- VIrNiSi$_3$ in R3m: PBE0 calculated band gap 1.21 eV
- MgNbFe$_2$ in Fm$\bar{3}$m: HSE06 (remark: doubtful) formation energy 0.23 eV/atom
- FrCsPtH$_2$ in P4/nmm, SL with (m, n) = (4, 4): PET-MAD-S 1.6+D3(BJ) (machine-learned potential) formation energy -0.36 eV/atom
- TiNbCoNiCu$_2$ in P$\bar{3}$m1, SL with (m, n) = (2, 2): r2SCAN volume 12.8 Å³/atom